First-principles data

Within r2SCAN meta-GGA, an In atom (neighbours O at 2.08, 2.16, 2.21, 2.25, 2.25 and 2.35 Å; nearest metal Ga at 3.09 Å; 4.0 Å from the defect) at an O vacancy with one H 2.1 Å away (charge 0; as H on metal; the missing O was bonded to 2 In and 1 Zn; the metals nearest to the vacant site are In at 2.1 Å, In at 2.1 Å, Zn at 2.4 Å, Zn at 3.6 Å and Zn at 3.6 Å) in low-density non-crystalline InGaZnO4 (mass density 5.53 g/cm³) (remark: a learned potential made the glass; the structure isn't a minimum in HSE06; it may ionize in a larger cell; this form is never the stable one in HSE06) is found to have an atomic s spin population ρs in the PAW sphere of 0.002 electrons, a p-projected spin density integrated over the atomic PAW sphere of -0.001 electrons and a local d spin magnetization in the PAW sphere of 0.000 electrons.